crystal & system & theory & remark & result \\
\hline
(2×1) Si(100) with one hydrogen atom chemisorbed on each atom of the surface dimers & etch step (*Si)2(*SiH)Si• + Cl2(g) → (*Si)2(*SiH)SiCl + Cl(g) (the dangling bond taking Cl from Cl2), cell area 1.18 nm² & transition-state theory on rev-vdW-DF2//r²SCAN+rVV10 & r2SCAN+rVV10 missed its lab check on barriers; semilocal DFT tends to lower or remove radicals' barriers; without the halogen atom's spin-orbit coupling & log10 of the forward rate per vacant site (s⁻¹) from the gas at a reactant partial pressure of 1 Torr and 600 °C 4.4 \\
α-cristobalite SiO$_2$(101) surface with 4.9 single silanols/nm² & etch step (*O)2(*S)SiF + H(g) → (*O)2SiHF + *S• (H• breaking the Si-S back bond, from the Si side; S in place of one of the site's O neighbours), cell area 1.63 nm² & transition-state theory on r²SCAN+rVV10 & this method missed its lab check on barriers; a lower path may exist; semilocal DFT tends to lower or remove radicals' barriers & log10 of the forward rate per vacant site (s⁻¹) from the gas at a reactant partial pressure of 1 Torr and 25 °C -2.2; log10 of the forward rate per vacant site (s⁻¹) from the gas at a reactant partial pressure of 1 Torr and 250 °C 0.8; log10 of the forward rate per vacant site (s⁻¹) from the gas at a reactant partial pressure of 1 Torr and 600 °C 2.3 \\
(100) surface of Si$_{0.5}$Ge$_{0.5}$ in the 2×1 reconstruction with one H at each end of every dimer & etch step H2O2(g) → H2O (near the surface, with no covalent bond to it) + O (on the site's neighbour Si and a further Si), with the surface's Si-Si parted (the first reaction of H2O2 near the Ge-Si back bond of (*Ge)(*Si)(*SiH)GeH), near the site: one Si that starts bonded to Si at 2.34, Si at 2.36, Si at 2.39 and Ge at 2.40 Å, 1.22 nm² cell & transition-state theory on RPBE//r²SCAN+rVV10 & r2SCAN+rVV10 missed its lab check on barriers; another bond may react more easily; one random arrangement of the alloy & log10 of the forward rate per vacant site (s⁻¹) from the gas at a reactant partial pressure of 1 Torr and 25 °C -14.6; log10 of the forward rate per vacant site (s⁻¹) from the gas at a reactant partial pressure of 1 Torr and 250 °C -7.4; log10 of the forward rate per vacant site (s⁻¹) from the gas at a reactant partial pressure of 1 Torr and 600 °C -3.4 \\
(0001) surface of β-Si$_3$N$_4$ covered with 6.0 F/nm² and 6.0 NH/nm² & ligand transfer F* + SiCl2(CH3)2 → Cl* + SiFCl(CH3)2, which hands Cl to a top Si atom (originally bonded to 3 N and 1 F), 1.50 nm² supercell & transition-state theory on ωB97M-V//r²SCAN+rVV10 & r2SCAN+rVV10 missed its lab check on barriers & base-10 logarithm of the forward rate per unoccupied site in s⁻¹, from the gas at 1 Torr, 150 °C -21.4; base-10 logarithm of the forward rate per unoccupied site in s⁻¹, from the gas at 1 Torr, 250 °C -17.3; base-10 logarithm of the forward rate per unoccupied site in s⁻¹, from the gas at 1 Torr, 350 °C -14.5; log10 of the first-order rate constant in s⁻¹ for reaction of the adsorbed reactant at 150 °C -14.4; log10 of the first-order rate constant in s⁻¹ for reaction of the adsorbed reactant at 250 °C -9.5; log10 of the first-order rate constant in s⁻¹ for reaction of the adsorbed reactant at 350 °C -6.2 \\
clean m-ZrO$_2$(001) & etch step CHF3(g) → CF2 (near the surface, with no covalent bond to it) + F (on 2 Zr) + H (on 1 O) (CHF3 breaking its C-F bond), 1.07 nm² supercell & transition-state theory on ωB97M-V//r²SCAN+rVV10 & not checked against measurements; other bonds change too; the surface is metastable, as it has a lower form & base-10 logarithm of the forward rate per unoccupied site in s⁻¹, from the gas at 1 Torr, 25 °C 0.2; base-10 logarithm of the forward rate per unoccupied site in s⁻¹, from the gas at 1 Torr, 250 °C 0.8; base-10 logarithm of the forward rate per unoccupied site in s⁻¹, from the gas at 1 Torr, 600 °C 1.4; log10 of the first-order rate constant in s⁻¹ for reaction of the adsorbed reactant at 25 °C 1.2; log10 of the first-order rate constant in s⁻¹ for reaction of the adsorbed reactant at 250 °C 6.0; log10 of the first-order rate constant in s⁻¹ for reaction of the adsorbed reactant at 600 °C 8.7 \\
Ge(110) with a monolayer of H (one on each outermost Ge atom) & etch step (*Ge)(*GeH)2GeH + NF2(g) → (*Ge)(*GeH)2Ge• + NHF2(g) (NF2• taking H), cell area 1.36 nm² & transition-state theory on rev-vdW-DF2//r²SCAN+rVV10 & r2SCAN+rVV10 missed its lab check on barriers; semilocal DFT tends to lower or remove radicals' barriers & log10 of the forward rate per vacant site (s⁻¹) from the gas at a reactant partial pressure of 1 Torr and 25 °C 3.2; log10 of the forward rate per vacant site (s⁻¹) from the gas at a reactant partial pressure of 1 Torr and 250 °C 2.9; log10 of the forward rate per vacant site (s⁻¹) from the gas at a reactant partial pressure of 1 Torr and 600 °C 3.0 \\
fluorinated w-ZnO(10$\bar{1}$0) (11.9 F/nm²) & ligand transfer F* + PCl3 → Cl* + PFCl2, which hands Cl to a top Zn atom (originally bonded to 4 F and 1 O), 1.34 nm² supercell & transition-state theory on rev-vdW-DF2//r²SCAN+rVV10 & r2SCAN+rVV10 missed its lab check on barriers; a higher saddle may lie on the way; the barrier may be largely the molecule's release from another site; the surface is metastable, as it has a lower form & base-10 logarithm of the forward rate per unoccupied site in s⁻¹, from the gas at 1 Torr, 150 °C -2.1; base-10 logarithm of the forward rate per unoccupied site in s⁻¹, from the gas at 1 Torr, 250 °C -1.6; base-10 logarithm of the forward rate per unoccupied site in s⁻¹, from the gas at 1 Torr, 350 °C -1.2; log10 of the first-order rate constant in s⁻¹ for reaction of the adsorbed reactant at 150 °C 5.3; log10 of the first-order rate constant in s⁻¹ for reaction of the adsorbed reactant at 250 °C 6.6; log10 of the first-order rate constant in s⁻¹ for reaction of the adsorbed reactant at 350 °C 7.5 \\
hydroxylated rutile SnO$_2$(110) with 4.7 terminal OH and 4.7 bridging OH per nm² & reaction O-ZnMe* + H2O → O-Zn(OH)* + CH4 (co-reactant's ligand exchange; following O-H* + ZnMe2 → O-ZnMe* + CH4; the grafted Zn is bonded to one O and one OH of the surface), 1.29 nm² supercell & transition-state theory on r²SCAN+rVV10 & this method missed its lab check on barriers; sensitive to the slab's thickness & log10 of the rate in s⁻¹ per unoccupied site for gas-phase reactant at 1 Torr crossing the barrier at 200 °C -0.9; log10 of the rate in s⁻¹ per unoccupied site for gas-phase reactant at 1 Torr crossing the barrier at 300 °C -0.6; log10 of the rate in s⁻¹ per unoccupied site for gas-phase reactant at 1 Torr crossing the barrier at 400 °C -0.4; log₁₀ of the first-order rate constant for reaction from the adsorbed state, in s⁻¹, at 100 °C -1.3; log₁₀ of the first-order rate constant for reaction from the adsorbed state, in s⁻¹, at 200 °C 1.5; log₁₀ of the first-order rate constant for reaction from the adsorbed state, in s⁻¹, at 300 °C 3.4 \\
hydroxylated (0001) surface of α-Al$_2$O$_3$ with a bridging OH density of 15.3 nm⁻² & reaction Cr(CO)6 → Cr(CO)5* + CO (neutral ligand's displacement), 1.37 nm² supercell & transition-state theory on HSE06-D3(BJ)//r²SCAN+rVV10 & not checked against measurements; the saddle may be that of another motion & log10 of the rate in s⁻¹ per unoccupied site for gas-phase reactant at 1 Torr crossing the barrier at 100 °C -12.1; log10 of the rate in s⁻¹ per unoccupied site for gas-phase reactant at 1 Torr crossing the barrier at 200 °C -9.0; log10 of the rate in s⁻¹ per unoccupied site for gas-phase reactant at 1 Torr crossing the barrier at 300 °C -7.0; log10 of the rate in s⁻¹ per unoccupied site for gas-phase reactant at 1 Torr crossing the barrier at 400 °C -5.6; log₁₀ of the first-order rate constant for reaction from the adsorbed state, in s⁻¹, at 100 °C -6.9; log₁₀ of the first-order rate constant for reaction from the adsorbed state, in s⁻¹, at 200 °C -2.5 \\
bixbyite In$_2$O$_3$(111) with a bridging hydroxyl coverage of 3.4 OH/nm² & reaction O-Sn(tBu)(NMe2)2* + H2O → O-Sn(tBu)(NMe2)(OH)* + HNMe2 (co-reactant's ligand exchange; following O-H* + Sn(tBu)(NMe2)3 → O-Sn(tBu)(NMe2)2* + HNMe2; the grafted Sn is bonded to one O of the surface), 1.78 nm² supercell & transition-state theory on HSE06-D3(BJ)//r²SCAN+rVV10 & r2SCAN+rVV10 missed its lab check on barriers; a higher saddle may lie on the way & log10 of the rate in s⁻¹ per unoccupied site for gas-phase reactant at 1 Torr crossing the barrier at 100 °C -3.9; log10 of the rate in s⁻¹ per unoccupied site for gas-phase reactant at 1 Torr crossing the barrier at 200 °C -2.7; log10 of the rate in s⁻¹ per unoccupied site for gas-phase reactant at 1 Torr crossing the barrier at 300 °C -1.8; log10 of the rate in s⁻¹ per unoccupied site for gas-phase reactant at 1 Torr crossing the barrier at 400 °C -1.2; log₁₀ of the first-order rate constant for reaction from the adsorbed state, in s⁻¹, at 100 °C -3.1; log₁₀ of the first-order rate constant for reaction from the adsorbed state, in s⁻¹, at 200 °C 0.1 \\
SnF4(001) & ligand transfer F* + GeCl4 → Cl* + GeFCl3, which hands Cl to a top Sn atom (originally bonded to 6 F), 1.65 nm² cell & transition-state theory on RPBE//r²SCAN+rVV10 & r2SCAN+rVV10 missed its lab check on barriers & base-10 logarithm of the forward rate per unoccupied site in s⁻¹, from the gas at 1 Torr, 150 °C -19.4; base-10 logarithm of the forward rate per unoccupied site in s⁻¹, from the gas at 1 Torr, 250 °C -15.6; base-10 logarithm of the forward rate per unoccupied site in s⁻¹, from the gas at 1 Torr, 350 °C -13.0 \\
amorphous Si2N2O with 1.7 NH2, 3.4 OH and 3.4 NH per nm² & reaction NH2* + H2S → SH* + NH3 (surface group's replacement), cell area 1.18 nm² & transition-state theory on r²SCAN+rVV10 & not checked against measurements; a higher saddle may lie on the way; its edge-sharing tetrahedra may be unusually reactive; one patch of a glass that a learned potential made & log10 of the gas-surface reaction rate per available site (s⁻¹) at a reactant partial pressure of 1 Torr and 100 °C -1.3; log10 of the gas-surface reaction rate per available site (s⁻¹) at a reactant partial pressure of 1 Torr and 200 °C -0.7; log10 of the gas-surface reaction rate per available site (s⁻¹) at a reactant partial pressure of 1 Torr and 300 °C -0.3; log10 of the gas-surface reaction rate per available site (s⁻¹) at a reactant partial pressure of 1 Torr and 400 °C 0.0; log10 of the first-order rate constant in s⁻¹ for barrier crossing from the adsorbed state at 100 °C 3.7; log10 of the first-order rate constant in s⁻¹ for barrier crossing from the adsorbed state at 200 °C 5.3 \\